DFT results

With PBEsol on HSE06 geometries, we obtain for B on Ga's site next to Ga on As's site in zinc-blende GaAs (F-43m) (charge +1, spin 1/2, about Cs symmetry, nucleus: Ga with 4 As at 2.45 to 2.47 Å, 6.24 Å from the atom with the most spin, mean of 2 alike) (remark: probably depends on the cell's size; the isotropic part lacks core polarization) a gallium-69 contact hyperfine constant of 16.7 MHz and a dipolar hyperfine coupling T(⁶⁹Ga) (A∥ = A<sub>iso</sub> + 2T) of 5.64 MHz.